Computed values

Crystal, System, Method, Remark, ¹⁷O NMR quadrupolar coupling parameter C_Q [MHz], EFG tensor asymmetry
amorphous InGaZnO4, "O atom (bonded to 1 In and 2 Zn; 3.60 Å from the defect) at interstitial H (charge +1; as a hydroxyl; nearest metals Zn at 2.4 Å, In at 2.7 Å, In at 2.9 Å, Zn at 2.9 Å and In at 2.9 Å)", r2SCAN, such values missed their lab check; a learned potential made the glass; includes a lasting rearrangement of the glass, 5.22, 0.69